Relaxed structures from a DFT study of Fe at the coincidence interface of Mo(110) with Ti-terminated TiN(111)

They can include metastable forms and reference structures, such as a clean host or a free molecule. Learned potentials proposed many of the starting structures, and made any amorphous part.

A periodic cell (FeMo83N39Ti52, net moment 2.6 μB), relaxed in r2SCAN with the first 40 atoms held:
175
Lattice="7.2762 2.5725 0 -1.819 12.8626 0 1.4082 1.3979 23.1221" pbc="T T T"
N 3.259 3.461 18.85
N 6.189 3.461 18.849
N 0.016 13.747 18.849
N 1.681 6.017 18.855
N 4.643 6.024 18.851
N 7.595 6.029 18.851
N 3.031 8.578 18.867
N 5.992 8.583 18.862
N 7.358 11.148 18.868
N 1.496 11.155 18.86
N 4.421 11.15 18.865
N 2.935 13.741 18.851
N 5.852 13.734 18.855
Ti 1.846 2.611 20.042
Ti 4.768 2.605 20.049
Ti 3.209 5.189 20.025
Ti 6.176 5.189 20.032
Ti 1.546 7.737 20.031
Ti 4.521 7.745 20.024
Ti 7.502 7.755 20.022
Ti 2.92 10.304 20.05
Ti 5.861 10.306 20.041
Ti -0.001 10.304 20.053
Ti 1.472 12.885 20.053
Ti 4.369 12.88 20.054
Ti 5.852 15.462 20.052
Mo 3.229 3.897 22.427
Mo 5.931 3.897 22.409
Mo 2.426 6.517 22.389
Mo 5.132 6.501 22.402
Mo 7.82 6.482 22.423
Mo 1.534 9.121 22.399
Mo 4.26 9.118 22.399
Mo 6.982 9.105 22.392
Mo 0.562 11.66 22.371
Mo 3.323 11.675 22.378
Mo 6.073 11.687 22.39
Mo -0.437 14.193 22.389
Mo 2.311 14.204 22.375
Mo 5.072 14.217 22.37
Mo 0.948 1.242 1.499
Mo 0.049 3.821 1.527
Mo 2.77 3.82 1.521
Mo 5.495 3.816 1.507
Mo 1.887 6.394 1.51
Mo 4.607 6.394 1.525
Mo 0.975 8.973 1.477
Mo 3.708 8.969 1.483
Mo 6.439 8.967 1.497
Mo 0.045 11.541 1.469
Mo 2.78 11.544 1.468
Mo 5.515 11.546 1.47
Mo 1.859 14.105 1.486
Mo 4.59 14.108 1.477
Mo 1.867 2.531 3.727
Mo 4.592 2.534 3.724
Mo 0.957 5.107 3.731
Mo 3.686 5.105 3.731
Mo 6.416 5.106 3.734
Mo 0.049 7.68 3.716
Mo 2.776 7.681 3.724
Mo 5.502 7.681 3.727
Mo -0.858 10.251 3.704
Mo 1.871 10.253 3.703
Mo 4.599 10.253 3.71
Mo 0.955 12.825 3.71
Mo 3.686 12.824 3.704
Mo 5.499 15.396 3.716
Mo 0.954 8.964 5.941
Mo 3.681 8.966 5.946
Mo 0.044 11.538 5.944
Mo 2.776 11.535 5.947
Mo 5.497 11.537 5.942
Mo 0.958 1.25 5.963
Mo 0.042 3.821 5.964
Mo 2.766 3.829 5.976
Mo 5.5 3.823 5.968
Mo 1.862 6.395 5.961
Mo 4.588 6.395 5.963
Mo 6.41 8.964 5.951
Mo 1.868 14.112 5.955
Mo 4.596 14.111 5.95
Mo 1.861 10.251 8.143
Mo 1.866 2.535 8.198
Mo 4.599 2.538 8.193
Mo 0.907 5.117 8.21
Mo 3.667 5.105 8.204
Mo 6.405 5.104 8.199
Mo 0.018 7.68 8.172
Mo 2.745 7.679 8.176
Mo 5.47 7.668 8.176
Mo 4.601 10.23 8.175
Mo -0.856 10.253 8.151
Mo 0.965 12.832 8.172
Mo 3.692 12.828 8.163
Mo 5.51 15.403 8.185
Mo 1.008 1.265 10.408
Mo 2.756 3.827 10.409
Mo 5.518 3.835 10.413
Mo 1.768 6.349 10.39
Mo 4.547 6.396 10.4
Mo 7.271 6.378 10.391
Mo 0.858 8.915 10.399
Mo 3.595 8.938 10.389
Fe 6.321 8.913 10.419
Mo 5.451 11.542 10.381
Mo 0.099 11.57 10.359
Mo 2.778 11.555 10.359
Mo 1.936 14.141 10.398
Mo 4.664 14.152 10.38
Ti 1.809 2.597 12.725
Ti 4.706 2.593 12.727
Ti 0.353 5.178 12.707
Ti 3.279 5.177 12.726
Ti 6.188 5.178 12.723
Ti 6.023 10.305 12.735
Ti 1.427 12.871 12.734
Ti 4.366 12.866 12.741
Ti 5.787 15.449 12.728
Ti 1.729 7.749 12.758
Ti 4.674 7.752 12.751
Ti 0.056 10.291 12.753
Ti 3.044 10.299 12.756
N 3.259 1.736 13.928
N 1.777 4.329 13.912
N 4.7 4.322 13.921
N 7.618 4.314 13.925
N 0.241 6.903 13.901
N 3.191 6.902 13.914
N 6.128 6.903 13.912
N 1.586 9.463 13.923
N 4.554 9.471 13.915
N 0.015 12.018 13.929
N 2.954 12.023 13.928
N 5.903 12.022 13.922
N 4.362 14.592 13.93
Ti 3.226 3.462 15.126
Ti 6.152 3.458 15.124
Ti 1.705 6.043 15.124
Ti 4.644 6.042 15.13
Ti 7.575 6.041 15.123
Ti 0.144 8.604 15.134
Ti 3.1 8.613 15.137
Ti 6.046 8.617 15.124
Ti 1.522 11.167 15.131
Ti 4.473 11.171 15.131
Ti -0.016 13.742 15.123
Ti 2.916 13.739 15.125
Ti 5.853 13.74 15.126
N 1.794 2.598 16.383
N 4.722 2.597 16.387
N 3.201 5.17 16.38
N 6.14 5.17 16.381
N 1.635 7.74 16.388
N 4.588 7.742 16.384
N 7.534 7.742 16.379
N 0.071 10.31 16.396
N 3.013 10.313 16.397
N 5.961 10.311 16.391
N 1.48 12.884 16.393
N 4.411 12.882 16.395
N 5.829 15.457 16.39
Ti 1.749 4.312 17.645
Ti 3.123 6.874 17.641
Ti 6.076 6.879 17.642
Ti 1.564 9.438 17.648
Ti 4.505 9.437 17.644
Ti 7.45 9.44 17.641
Ti 5.906 12.012 17.649
Ti 4.695 4.313 17.651
Ti 7.633 4.314 17.653
Ti 0.049 12.02 17.652
Ti 2.976 12.016 17.651
Ti 1.47 14.603 17.654
Ti 4.399 14.598 17.653

A periodic cell (FeMo83N39Ti52, net moment 2.5 μB), relaxed in r2SCAN with the first 40 atoms held:
175
Lattice="7.2762 2.5725 0 -1.819 12.8626 0 1.4082 1.3979 23.1221" pbc="T T T"
N 3.259 3.461 18.85
N 6.189 3.461 18.849
N 0.016 13.747 18.849
N 1.681 6.017 18.855
N 4.643 6.024 18.851
N 7.595 6.029 18.851
N 3.031 8.578 18.867
N 5.992 8.583 18.862
N 7.358 11.148 18.868
N 1.496 11.155 18.86
N 4.421 11.15 18.865
N 2.935 13.741 18.851
N 5.852 13.734 18.855
Ti 1.846 2.611 20.042
Ti 4.768 2.605 20.049
Ti 3.209 5.189 20.025
Ti 6.176 5.189 20.032
Ti 1.546 7.737 20.031
Ti 4.521 7.745 20.024
Ti 7.502 7.755 20.022
Ti 2.92 10.304 20.05
Ti 5.861 10.306 20.041
Ti -0.001 10.304 20.053
Ti 1.472 12.885 20.053
Ti 4.369 12.88 20.054
Ti 5.852 15.462 20.052
Mo 3.229 3.897 22.427
Mo 5.931 3.897 22.409
Mo 2.426 6.517 22.389
Mo 5.132 6.501 22.402
Mo 7.82 6.482 22.423
Mo 1.534 9.121 22.399
Mo 4.26 9.118 22.399
Mo 6.982 9.105 22.392
Mo 0.562 11.66 22.371
Mo 3.323 11.675 22.378
Mo 6.073 11.687 22.39
Mo -0.437 14.193 22.389
Mo 2.311 14.204 22.375
Mo 5.072 14.217 22.37
Mo 0.949 1.241 1.496
Mo 0.052 3.821 1.528
Mo 2.771 3.819 1.519
Mo 5.495 3.818 1.51
Mo 1.889 6.394 1.512
Mo 4.609 6.394 1.524
Mo 0.976 8.972 1.475
Mo 3.709 8.97 1.484
Mo 6.439 8.968 1.495
Mo 0.046 11.541 1.47
Mo 2.781 11.545 1.468
Mo 5.517 11.546 1.471
Mo 1.861 14.104 1.488
Mo 4.59 14.11 1.475
Mo 1.869 2.533 3.729
Mo 4.594 2.533 3.723
Mo 0.958 5.106 3.728
Mo 3.689 5.107 3.734
Mo 6.419 5.104 3.73
Mo 0.052 7.681 3.717
Mo 2.777 7.681 3.721
Mo 5.506 7.681 3.726
Mo -0.857 10.253 3.701
Mo 1.873 10.253 3.706
Mo 4.601 10.253 3.71
Mo 0.956 12.825 3.708
Mo 3.689 12.824 3.706
Mo 5.503 15.397 3.717
Mo 0.954 8.967 5.941
Mo 3.685 8.965 5.944
Mo 2.772 11.539 5.943
Mo 5.503 11.539 5.938
Mo 0.96 1.249 5.962
Mo 0.04 3.828 5.973
Mo 2.772 3.824 5.969
Mo 5.505 3.823 5.967
Mo 1.865 6.396 5.956
Mo 4.594 6.394 5.961
Mo 6.415 8.968 5.954
Mo 0.052 11.535 5.952
Mo 1.873 14.11 5.957
Mo 4.599 14.11 5.95
Mo 1.87 2.534 8.199
Mo 4.603 2.537 8.195
Mo 0.935 5.106 8.196
Mo 3.673 5.103 8.197
Mo 6.412 5.104 8.199
Mo 0.026 7.681 8.158
Mo 2.747 7.672 8.167
Mo 5.455 7.692 8.199
Mo 1.891 10.233 8.17
Mo -0.851 10.255 8.15
Mo 4.584 10.253 8.158
Mo 0.967 12.831 8.174
Mo 3.7 12.829 8.166
Mo 5.515 15.404 8.184
Mo 1.009 1.268 10.41
Mo 2.755 3.82 10.411
Mo 5.525 3.823 10.412
Mo 1.814 6.39 10.394
Mo 4.526 6.364 10.379
Mo 7.275 6.384 10.401
Fe 3.602 8.936 10.418
Mo 6.327 8.925 10.39
Mo 0.886 8.954 10.387
Mo 5.451 11.51 10.387
Mo 0.104 11.566 10.361
Mo 2.788 11.566 10.354
Mo 1.937 14.145 10.4
Mo 4.676 14.144 10.38
Ti 1.808 2.598 12.727
Ti 4.704 2.592 12.727
Ti 0.352 5.177 12.732
Ti 3.276 5.18 12.725
Ti 6.185 5.173 12.724
Ti 4.679 7.747 12.71
Ti 3.034 10.298 12.734
Ti 1.425 12.873 12.732
Ti 4.367 12.866 12.744
Ti 5.786 15.448 12.728
Ti 1.705 7.745 12.763
Ti 0.057 10.295 12.755
Ti 6.028 10.313 12.768
N 3.258 1.735 13.929
N 1.778 4.328 13.917
N 4.699 4.321 13.921
N 7.616 4.314 13.926
N 0.236 6.899 13.918
N 3.186 6.905 13.907
N 6.121 6.907 13.905
N 1.585 9.466 13.922
N 4.552 9.471 13.901
N 0.014 12.02 13.93
N 2.951 12.018 13.923
N 5.901 12.03 13.93
N 4.361 14.592 13.93
Ti 3.224 3.463 15.126
Ti 6.15 3.457 15.124
Ti 1.706 6.044 15.132
Ti 4.642 6.045 15.124
Ti 7.572 6.039 15.127
Ti 0.149 8.607 15.141
Ti 3.097 8.614 15.125
Ti 6.037 8.614 15.125
Ti 1.522 11.168 15.128
Ti 4.466 11.172 15.13
Ti -0.018 13.742 15.124
Ti 2.914 13.74 15.124
Ti 5.852 13.738 15.128
N 1.793 2.598 16.384
N 4.721 2.596 16.387
N 3.201 5.17 16.381
N 6.137 5.171 16.38
N 1.636 7.741 16.389
N 4.584 7.742 16.381
N 7.532 7.742 16.381
N 0.07 10.312 16.398
N 3.013 10.311 16.393
N 5.959 10.312 16.392
N 1.479 12.883 16.393
N 4.41 12.883 16.395
N 5.828 15.458 16.39
Ti 1.75 4.31 17.648
Ti 3.123 6.874 17.64
Ti 6.076 6.88 17.641
Ti 1.565 9.437 17.647
Ti 4.504 9.437 17.644
Ti 7.449 9.44 17.643
Ti 4.694 4.314 17.65
Ti 7.632 4.315 17.653
Ti 0.049 12.02 17.653
Ti 2.976 12.016 17.65
Ti 5.905 12.012 17.65
Ti 1.47 14.602 17.654
Ti 4.399 14.598 17.654

A periodic cell (FeMo83N39Ti52, net moment 2.7 μB), relaxed in r2SCAN with the first 40 atoms held:
175
Lattice="7.2762 2.5725 0 -1.819 12.8626 0 1.4082 1.3979 23.1221" pbc="T T T"
N 3.259 3.461 18.85
N 6.189 3.461 18.849
N 0.016 13.747 18.849
N 1.681 6.017 18.855
N 4.643 6.024 18.851
N 7.595 6.029 18.851
N 3.031 8.578 18.867
N 5.992 8.583 18.862
N 7.358 11.148 18.868
N 1.496 11.155 18.86
N 4.421 11.15 18.865
N 2.935 13.741 18.851
N 5.852 13.734 18.855
Ti 1.846 2.611 20.042
Ti 4.768 2.605 20.049
Ti 3.209 5.189 20.025
Ti 6.176 5.189 20.032
Ti 1.546 7.737 20.031
Ti 4.521 7.745 20.024
Ti 7.502 7.755 20.022
Ti 2.92 10.304 20.05
Ti 5.861 10.306 20.041
Ti -0.001 10.304 20.053
Ti 1.472 12.885 20.053
Ti 4.369 12.88 20.054
Ti 5.852 15.462 20.052
Mo 3.229 3.897 22.427
Mo 5.931 3.897 22.409
Mo 2.426 6.517 22.389
Mo 5.132 6.501 22.402
Mo 7.82 6.482 22.423
Mo 1.534 9.121 22.399
Mo 4.26 9.118 22.399
Mo 6.982 9.105 22.392
Mo 0.562 11.66 22.371
Mo 3.323 11.675 22.378
Mo 6.073 11.687 22.39
Mo -0.437 14.193 22.389
Mo 2.311 14.204 22.375
Mo 5.072 14.217 22.37
Mo 0.947 1.242 1.497
Mo 0.05 3.821 1.527
Mo 2.769 3.819 1.52
Mo 5.495 3.817 1.507
Mo 1.889 6.394 1.512
Mo 4.609 6.393 1.524
Mo 0.974 8.974 1.476
Mo 3.708 8.97 1.483
Mo 6.438 8.967 1.497
Mo 0.045 11.542 1.471
Mo 2.78 11.545 1.467
Mo 5.515 11.546 1.469
Mo 1.859 14.104 1.487
Mo 4.59 14.109 1.476
Mo 1.868 2.531 3.728
Mo 4.595 2.535 3.719
Mo 0.958 5.107 3.73
Mo 3.689 5.104 3.733
Mo 6.423 5.101 3.737
Mo 0.05 7.684 3.714
Mo 2.776 7.682 3.719
Mo 5.504 7.681 3.724
Mo -0.861 10.253 3.7
Mo 1.871 10.255 3.703
Mo 4.594 10.258 3.712
Mo 0.954 12.826 3.707
Mo 3.686 12.827 3.704
Mo 5.5 15.396 3.717
Mo 0.953 8.971 5.938
Mo 3.684 8.967 5.942
Mo 6.412 8.967 5.949
Mo 0.046 11.546 5.942
Mo 5.499 11.545 5.936
Mo 4.595 14.113 5.945
Mo 0.976 1.236 5.982
Mo 0.04 3.82 5.963
Mo 2.772 3.818 5.965
Mo 5.502 3.817 5.965
Mo 1.862 6.393 5.956
Mo 4.59 6.393 5.96
Mo 2.754 11.555 5.956
Mo 1.869 14.109 5.953
Mo -0.838 10.281 8.144
Mo 1.862 10.262 8.137
Mo 4.581 10.263 8.137
Mo 1.863 2.53 8.191
Mo 4.576 2.512 8.188
Mo 0.934 5.103 8.187
Mo 3.674 5.097 8.193
Mo 6.405 5.091 8.197
Mo 0.021 7.687 8.153
Mo 2.748 7.679 8.166
Mo 5.478 7.678 8.18
Fe 0.965 12.841 8.164
Mo 3.689 12.832 8.154
Mo 5.513 15.399 8.18
Mo 0.07 11.573 10.345
Mo 2.761 11.583 10.321
Mo 1.022 1.253 10.383
Mo 2.754 3.806 10.405
Mo 5.518 3.822 10.411
Mo 1.786 6.351 10.38
Mo 4.523 6.357 10.389
Mo 7.272 6.366 10.399
Mo 3.608 8.943 10.386
Mo 6.334 8.933 10.382
Mo 0.884 8.963 10.39
Mo 5.461 11.548 10.379
Mo 1.935 14.135 10.388
Mo 4.665 14.149 10.376
Ti 1.81 2.596 12.723
Ti 4.709 2.596 12.73
Ti 0.35 5.175 12.731
Ti 3.277 5.176 12.726
Ti 6.188 5.173 12.724
Ti 1.719 7.743 12.749
Ti 4.682 7.747 12.74
Ti 3.037 10.298 12.744
Ti 1.428 12.879 12.728
Ti 4.37 12.865 12.742
Ti 5.789 15.449 12.722
Ti 0.06 10.29 12.758
Ti 6.02 10.307 12.758
N 3.26 1.736 13.925
N 1.78 4.325 13.915
N 4.7 4.321 13.922
N 7.618 4.313 13.923
N 0.237 6.901 13.912
N 3.188 6.904 13.91
N 6.127 6.903 13.912
N 1.588 9.462 13.922
N 4.549 9.469 13.915
N 0.016 12.02 13.924
N 2.952 12.024 13.921
N 5.903 12.028 13.928
N 4.365 14.593 13.927
Ti 3.227 3.461 15.127
Ti 6.154 3.456 15.124
Ti 1.707 6.043 15.131
Ti 4.644 6.041 15.129
Ti 7.575 6.037 15.127
Ti 0.145 8.606 15.137
Ti 3.095 8.613 15.133
Ti 6.042 8.615 15.133
Ti 1.523 11.17 15.129
Ti 4.47 11.174 15.132
Ti -0.014 13.741 15.122
Ti 2.917 13.739 15.122
Ti 5.854 13.741 15.127
N 1.794 2.597 16.383
N 4.723 2.596 16.386
N 3.201 5.168 16.381
N 6.139 5.169 16.381
N 1.635 7.74 16.389
N 4.585 7.741 16.384
N 7.534 7.741 16.381
N 0.071 10.312 16.396
N 3.013 10.312 16.395
N 5.96 10.312 16.393
N 1.48 12.884 16.392
N 4.411 12.883 16.394
N 5.829 15.457 16.39
Ti 1.75 4.311 17.647
Ti 3.124 6.874 17.641
Ti 6.077 6.879 17.643
Ti 1.565 9.437 17.647
Ti 4.504 9.437 17.645
Ti 7.45 9.441 17.643
Ti 2.976 12.016 17.649
Ti 5.906 12.012 17.649
Ti 4.695 4.313 17.651
Ti 7.633 4.313 17.653
Ti 0.049 12.02 17.652
Ti 1.471 14.602 17.654
Ti 4.399 14.597 17.653

A periodic cell (FeMo83N39Ti52, net moment 2.6 μB), relaxed in r2SCAN with the first 40 atoms held:
175
Lattice="7.2762 2.5725 0 -1.819 12.8626 0 1.4082 1.3979 23.1221" pbc="T T T"
N 3.259 3.461 18.85
N 6.189 3.461 18.849
N 0.016 13.747 18.849
N 1.681 6.017 18.855
N 4.643 6.024 18.851
N 7.595 6.029 18.851
N 3.031 8.578 18.867
N 5.992 8.583 18.862
N 7.358 11.148 18.868
N 1.496 11.155 18.86
N 4.421 11.15 18.865
N 2.935 13.741 18.851
N 5.852 13.734 18.855
Ti 1.846 2.611 20.042
Ti 4.768 2.605 20.049
Ti 3.209 5.189 20.025
Ti 6.176 5.189 20.032
Ti 1.546 7.737 20.031
Ti 4.521 7.745 20.024
Ti 7.502 7.755 20.022
Ti 2.92 10.304 20.05
Ti 5.861 10.306 20.041
Ti -0.001 10.304 20.053
Ti 1.472 12.885 20.053
Ti 4.369 12.88 20.054
Ti 5.852 15.462 20.052
Mo 3.229 3.897 22.427
Mo 5.931 3.897 22.409
Mo 2.426 6.517 22.389
Mo 5.132 6.501 22.402
Mo 7.82 6.482 22.423
Mo 1.534 9.121 22.399
Mo 4.26 9.118 22.399
Mo 6.982 9.105 22.392
Mo 0.562 11.66 22.371
Mo 3.323 11.675 22.378
Mo 6.073 11.687 22.39
Mo -0.437 14.193 22.389
Mo 2.311 14.204 22.375
Mo 5.072 14.217 22.37
Mo 0.948 1.243 1.498
Mo 0.049 3.822 1.526
Mo 2.768 3.82 1.521
Mo 5.494 3.817 1.508
Mo 1.887 6.395 1.511
Mo 4.607 6.394 1.525
Mo 0.974 8.974 1.476
Mo 3.708 8.971 1.483
Mo 6.438 8.969 1.498
Mo 0.044 11.543 1.469
Mo 2.778 11.546 1.469
Mo 5.514 11.548 1.47
Mo 1.859 14.106 1.485
Mo 4.589 14.11 1.476
Mo 1.868 2.535 3.727
Mo 4.591 2.536 3.722
Mo 0.957 5.11 3.73
Mo 3.688 5.109 3.731
Mo 6.417 5.106 3.733
Mo 0.047 7.684 3.714
Mo 2.773 7.685 3.721
Mo 5.502 7.684 3.725
Mo -0.861 10.255 3.702
Mo 1.869 10.255 3.703
Mo 4.596 10.257 3.711
Mo 0.952 12.827 3.712
Mo 3.683 12.828 3.706
Mo 5.499 15.399 3.717
Mo 0.945 8.978 5.949
Mo 3.68 8.973 5.947
Mo 0.044 11.543 5.944
Mo 2.766 11.546 5.94
Mo 5.497 11.549 5.941
Mo 4.594 14.117 5.948
Mo 0.955 1.252 5.963
Mo 0.04 3.822 5.966
Mo 2.772 3.818 5.974
Mo 5.498 3.824 5.966
Mo 1.861 6.397 5.956
Mo 4.587 6.396 5.961
Mo 6.41 8.97 5.951
Mo 1.865 14.114 5.96
Mo 1.859 10.261 8.149
Mo 4.581 10.261 8.146
Mo 1.866 2.535 8.204
Mo 4.616 2.527 8.211
Mo 0.934 5.106 8.19
Mo 3.669 5.104 8.197
Mo 6.404 5.104 8.198
Mo 0.022 7.689 8.156
Mo 2.745 7.686 8.167
Mo 5.478 7.682 8.182
Mo -0.883 10.283 8.182
Mo 0.96 12.835 8.182
Mo 3.689 12.832 8.171
Mo 5.513 15.414 8.175
Mo 0.969 1.237 10.412
Mo 2.744 3.802 10.41
Mo 5.509 3.822 10.408
Mo 1.786 6.359 10.385
Mo 4.516 6.365 10.391
Mo 7.267 6.368 10.402
Mo 6.342 8.932 10.385
Mo 0.903 8.976 10.397
Mo 3.617 8.955 10.393
Mo 0.089 11.579 10.373
Mo 2.815 11.604 10.36
Mo 5.481 11.564 10.379
Mo 1.935 14.147 10.399
Fe 4.655 14.172 10.379
Ti 1.807 2.594 12.724
Ti 4.7 2.592 12.717
Ti 0.351 5.173 12.733
Ti 3.274 5.173 12.726
Ti 6.182 5.165 12.719
Ti 4.683 7.744 12.741
Ti 1.43 12.875 12.73
Ti 4.38 12.87 12.715
Ti 5.8 15.448 12.733
Ti 1.72 7.739 12.752
Ti 0.074 10.287 12.77
Ti 3.038 10.297 12.754
Ti 6.019 10.307 12.755
N 3.261 1.734 13.927
N 1.778 4.322 13.918
N 4.699 4.316 13.919
N 7.62 4.307 13.922
N 0.235 6.899 13.912
N 3.189 6.902 13.912
N 6.127 6.899 13.913
N 1.59 9.459 13.93
N 4.551 9.468 13.918
N 0.021 12.019 13.935
N 2.963 12.027 13.918
N 5.904 12.029 13.925
N 4.364 14.591 13.904
Ti 3.227 3.459 15.125
Ti 6.153 3.45 15.12
Ti 1.708 6.041 15.132
Ti 4.645 6.038 15.129
Ti 7.574 6.032 15.125
Ti 0.147 8.603 15.139
Ti 3.096 8.612 15.136
Ti 6.043 8.613 15.134
Ti 1.527 11.172 15.132
Ti 4.473 11.175 15.129
Ti -0.011 13.739 15.126
Ti 2.926 13.74 15.114
Ti 5.854 13.738 15.122
N 1.795 2.596 16.384
N 4.723 2.595 16.386
N 3.202 5.167 16.381
N 6.139 5.168 16.381
N 1.635 7.739 16.39
N 4.586 7.738 16.385
N 7.534 7.738 16.381
N 0.073 10.312 16.395
N 3.016 10.312 16.395
N 5.961 10.312 16.394
N 1.483 12.884 16.392
N 4.412 12.884 16.393
N 5.83 15.456 16.388
Ti 1.749 4.31 17.647
Ti 4.695 4.312 17.649
Ti 3.125 6.873 17.641
Ti 6.076 6.879 17.643
Ti 1.565 9.437 17.648
Ti 4.505 9.437 17.645
Ti 7.45 9.44 17.644
Ti 2.976 12.016 17.649
Ti 5.907 12.012 17.648
Ti 7.633 4.313 17.653
Ti 0.049 12.019 17.652
Ti 1.472 14.602 17.653
Ti 4.399 14.598 17.652

A slab (FeMo83N39Ti52, net moment 10.6 μB), relaxed in r2SCAN with the first 40 atoms held:
175
Lattice="7.2762 2.5725 0 -1.819 12.8626 0 0 0 33.65" pbc="T T F"
N 1.835 0.884 12.577
N 0.319 3.456 12.578
N 3.259 3.461 12.578
N 6.189 3.461 12.577
N 1.681 6.017 12.583
N 4.643 6.024 12.578
N 0.082 8.575 12.595
N 3.031 8.578 12.595
N 5.992 8.583 12.59
N -1.424 11.161 12.583
N 1.496 11.155 12.588
N 4.421 11.15 12.592
N 2.935 13.741 12.579
Ti 1.846 2.611 13.77
Ti 4.768 2.605 13.777
Ti 0.226 5.182 13.75
Ti 3.209 5.189 13.752
Ti 6.176 5.189 13.76
Ti 1.546 7.737 13.759
Ti 4.521 7.745 13.751
Ti -0.001 10.304 13.781
Ti 2.92 10.304 13.777
Ti 5.861 10.306 13.769
Ti -1.424 12.889 13.78
Ti 1.472 12.885 13.781
Ti 4.369 12.88 13.781
Mo 1.382 1.33 16.116
Mo 5.931 3.897 16.137
Mo -0.294 6.532 16.12
Mo 2.426 6.517 16.117
Mo 5.132 6.501 16.129
Mo -1.203 9.114 16.118
Mo 1.534 9.121 16.127
Mo 4.26 9.118 16.127
Mo 0.562 11.66 16.099
Mo 3.323 11.675 16.106
Mo 2.311 14.204 16.103
Mo 5.072 14.217 16.098
Mo 0.544 3.909 16.151
Mo 3.229 3.897 16.155
Ti 1.795 2.604 6.5
Ti 4.732 2.603 6.501
Ti 0.252 5.179 6.499
Ti 3.193 5.178 6.499
Ti 6.132 5.177 6.5
Ti 1.647 7.751 6.5
Ti 4.588 7.751 6.499
Ti 0.105 10.322 6.502
Ti 3.043 10.323 6.502
Ti 5.983 10.323 6.501
Ti -1.427 12.893 6.501
Ti 1.509 12.893 6.502
Ti 4.445 12.894 6.502
N 0.342 1.745 7.635
N 3.278 1.745 7.637
N 1.742 4.319 7.633
N 4.68 4.318 7.634
N 0.196 6.888 7.636
N 3.137 6.89 7.635
N 6.078 6.891 7.634
N 1.591 9.459 7.639
N 4.531 9.46 7.637
N 0.055 12.033 7.64
N 2.992 12.032 7.64
N 5.929 12.031 7.64
N 4.395 14.606 7.638
Ti 1.824 0.884 8.855
Ti 0.289 3.459 8.851
Ti 3.228 3.459 8.852
Ti 6.165 3.458 8.854
Ti 1.683 6.03 8.852
Ti 4.625 6.031 8.851
Ti 0.136 8.598 8.857
Ti 3.076 8.599 8.855
Ti 6.017 8.601 8.854
Ti -1.401 11.171 8.857
Ti 1.536 11.17 8.857
Ti 4.473 11.169 8.857
Ti 2.94 13.745 8.856
N 1.789 2.6 10.114
N 4.723 2.6 10.116
N 0.242 5.168 10.114
N 3.186 5.169 10.113
N 6.127 5.171 10.112
N 1.625 7.738 10.118
N 4.571 7.739 10.115
N 0.079 10.311 10.122
N 3.017 10.31 10.122
N 5.958 10.31 10.121
N -1.441 12.889 10.117
N 1.49 12.887 10.12
N 4.422 12.885 10.121
Ti 0.354 1.742 11.386
Ti 3.289 1.742 11.386
Ti 1.744 4.31 11.38
Ti 4.69 4.313 11.383
Ti 0.168 6.869 11.377
Ti 3.118 6.873 11.375
Ti 6.07 6.878 11.376
Ti 1.562 9.44 11.38
Ti 4.5 9.439 11.379
Ti 0.05 12.024 11.383
Ti 2.976 12.02 11.382
Ti 5.905 12.016 11.381
Ti 4.399 14.601 11.385
Mo -0.368 2.646 18.349
Mo 2.362 2.64 18.343
Mo 5.093 2.641 18.331
Mo 0.579 7.797 18.344
Mo -0.347 10.375 18.317
Mo 2.389 10.374 18.324
Mo 5.123 10.372 18.331
Mo -1.271 12.935 18.322
Mo 1.462 12.939 18.315
Mo 4.195 12.944 18.316
Mo 1.465 5.224 18.369
Mo 4.184 5.22 18.365
Mo 3.305 7.796 18.355
Mo 6.024 7.798 18.37
Mo 1.463 1.361 20.555
Mo 0.561 3.932 20.572
Mo 3.287 3.932 20.568
Mo 6.014 3.93 20.566
Mo -0.352 6.512 20.568
Mo 2.378 6.511 20.572
Mo 5.108 6.507 20.573
Mo -1.256 9.083 20.556
Mo 1.47 9.083 20.556
Mo 4.195 9.087 20.567
Mo 0.56 11.653 20.554
Mo 3.292 11.655 20.555
Mo 2.373 14.223 20.556
Mo 5.105 14.223 20.555
Mo -0.351 2.648 22.801
Mo 2.379 2.645 22.802
Mo 5.105 2.65 22.793
Mo 1.469 5.223 22.799
Mo 4.196 5.222 22.8
Mo 0.56 7.8 22.802
Mo 3.289 7.798 22.799
Mo 6.018 7.796 22.799
Mo -0.347 10.367 22.788
Mo 2.38 10.369 22.792
Mo 5.11 10.368 22.793
Mo -1.261 12.938 22.794
Mo 1.465 12.939 22.788
Mo 4.197 12.94 22.785
Mo 1.469 1.359 25.034
Mo 0.558 3.934 25.04
Mo 3.286 3.933 25.035
Mo 6.013 3.932 25.039
Mo -0.348 6.512 25.036
Mo 2.381 6.51 25.04
Mo 5.107 6.508 25.044
Mo -1.277 9.099 25.044
Mo 1.468 9.086 25.035
Mo 4.201 9.086 25.04
Mo 3.281 11.648 25.011
Mo 0.559 11.654 25.034
Mo 2.395 14.209 25.044
Mo 5.113 14.233 25.01
Mo 5.092 2.653 27.145
Mo -0.334 10.359 27.144
Mo 5.121 10.365 27.145
Mo 1.45 12.948 27.145
Fe 4.196 12.94 27.136
Mo -0.345 2.636 27.157
Mo 2.383 2.64 27.157
Mo 1.471 5.223 27.16
Mo 4.199 5.226 27.164
Mo 0.555 7.805 27.156
Mo 3.285 7.809 27.157
Mo 6.018 7.793 27.164
Mo 2.394 10.399 27.152
Mo -1.276 12.91 27.152
